First-principles data

When B on C's site at the C core of the Lomer edge dislocation in SiC (space group F-43m) (Burgers vector 1/2⟨110⟩, line along ⟨110⟩, glide plane (001), core structure: 5/7 ring, one defect per 12.3 Å of line) is calculated with r2SCAN (remark: the crystal between the cell's cores is strongly sheared), the distance from B to its nearest atom (at the core, charge 0) is 1.61 Å, the Löwdin charge of B (at the core, charge 0) is -0.64 e, the Hirshfeld moment of B (at the core, charge 0) is 0.17 μB, the distance of its best site from the core's centre (charge 0) is 0.8 Å and the excess Voronoi volume of its best site in the clean core (charge 0) is -4.6 %.